Calculated properties

compound & symmetry & system & theory & remark & result & measured \\
\hline
MnPt$_{5}$ & #65 & (010)-plane biaxial strain: +2%, cell clamped out of plane & SCAN+rVV10 & - & density of states within about 0.2 eV of the Fermi level 0.781 states/eV per atom; spin polarisation near the Fermi level 20.41 %; largest spin moment on one atom 4.143 μB & - \\
Ti2AlN & R3m & - & HISS & - & density of states within about 0.2 eV of the Fermi level 0.319 states/eV per atom; mean Fermi velocity 5.154 10⁵ m/s & - \\
Ba3In2Zn & P4/mmm & - & DFT-r2SCAN & doubtful & density of states within about 0.2 eV of the Fermi level 0.830 states/eV per atom & - \\
Si$_{4}$W$_{3}$ & #139 & - & optPBE-vdW & - & density of states within about 0.2 eV of the Fermi level 0.186 states/eV per atom & - \\
BaO$_{6}$Os$_{2}$ & #162 & - & DFT-r2SCAN & - & density of states within about 0.2 eV of the Fermi level 0.581 states/eV per atom; shear modulus (Hill average) 29.35 GPa; Young's modulus (Hill average) 80.09 GPa; elastic constant C11 198.4 GPa; elastic constant C12 143.2 GPa; elastic constant C13 62.17 GPa & - \\
Fe3NiB2 & Fmm2 & - & vdW-DF & - & density of states within about 0.2 eV of the Fermi level 0.624 states/eV per atom; spin polarisation near the Fermi level -16.53 %; largest spin moment on one atom 2.134 μB & - \\
Al$_{2}$Ni & #189 & - & MS-B86bl & - & density of states within about 0.2 eV of the Fermi level 0.365 states/eV per atom & - \\
A15 tantalum & - & - & DFT-r2SCAN & - & density of states within about 0.2 eV of the Fermi level 0.769 states/eV per atom; shear modulus (Hill average) 69.22 GPa; Young's modulus (Hill average) 186.7 GPa; elastic constant C11 316.5 GPa; elastic constant C12 150.8 GPa; elastic constant C44 61.35 GPa & Ta (Im-3m): Young's modulus 186 GPa (wire); Ta (bcc (A2), Im-3m): shear modulus 69 GPa \\
CuHfSi$_{2}$ & #129 & (001) in-plane biaxial strain of -2.4% & DFT-PBEsol & - & density of states within about 0.2 eV of the Fermi level 0.360 states/eV per atom; energy relative to the unstrained cell 14.00 meV/atom; mean in-plane stress, positive in tension -6.731 GPa & - \\
CSiTa$_{2}$ & #31 & - & vdW-DF3-opt2 & - & density of states within about 0.2 eV of the Fermi level 0.329 states/eV per atom & - \\
InGa3P2Sb2 & Pm & - & DFT-r2SCAN & - & density of states within about 0.2 eV of the Fermi level 0.021 states/eV per atom & - \\
Co$_{2}$CuW & #139 & - & DFT-HSE06 & doubtful: a missing or small moment may come from starting with too little spin, or none & density of states within about 0.2 eV of the Fermi level 0.392 states/eV per atom & - \\
CdScZnZr & #99 & - & WC & - & density of states within about 0.2 eV of the Fermi level 0.900 states/eV per atom; mean Fermi velocity 2.070 10⁵ m/s & - \\
MgPPt$_{5}$ & #123 & - & DFT-r2SCAN & - & density of states within about 0.2 eV of the Fermi level 0.403 states/eV per atom & - \\
InIr$_{2}$Mg & #225 & - & DFT-r2SCAN & - & density of states within about 0.2 eV of the Fermi level 0.270 states/eV per atom; mean Fermi velocity 9.637 10⁵ m/s; shear modulus (Hill average) 91.54 GPa; Young's modulus (Hill average) 235.7 GPa; elastic constant C11 270.9 GPa; elastic constant C12 141.8 GPa & - \\
β-MoGe2 & I4/mmm & +1.6% uniaxial strain along [001] & DFT-PBEsol & - & density of states within about 0.2 eV of the Fermi level 0.276 states/eV per atom; mean Fermi velocity 3.960 10⁵ m/s; energy relative to the unstrained cell 3.634 meV/atom; uniaxial stress, positive in tension 4.753 GPa & - \\